Computed values

We ran Meep, on r²SCAN with the gap of HSE06 on Ge1 O5 Sc2 [C2/c, #15] and found that its extinction ratio of the wire grid at 193 nm is 1.7 dB and its WGP transmittance at 193 nm is 87 %.
We ran Meep, on r²SCAN+rVV10 with the gap of HSE06 on ScSbS3 [P21/m] and found that its extinction ratio of the wire grid at 193 nm is 21.8 dB and its WGP transmittance at 193 nm is 34 %.
We ran Meep, on r²SCAN+rVV10 on Au1 Cs1 P1 [Cmce, #64] (gap: own, wavelength: 193, period: 100, width: 30, height: 150) and found that its extinction ratio of the wire grid at 193 nm is 13.7 dB and its WGP transmittance at 193 nm is 25 %.
We ran Meep, on r²SCAN with the gap of HSE06 on cubic CoO [Fm-3m, #225] and found that its extinction ratio of the wire grid at 193 nm is 18.4 dB and its WGP transmittance at 193 nm is 4 %.